Calculated properties

Task: estimate the HSE06 result for In3BP4 (No. 25).
Answer: calculated bandgap energy 1.12 eV